Computed values

Calculations on a 2D sheet of molybdenum disulfide (uniaxial ε = +0.75% along the shortest lattice translation) with revPBE yield an electron affinity of 4.3 eV.